Computed values

Rb2NaCmBr6 (Fm-3m, No. 225) by r2SCAN+rVV10 → magnitude of the Cm spin magnetic moment with spin-orbit coupling 6.55 Bohr magnetons, total spin mag. moment incl. SO coupling 6.84 μB per formula unit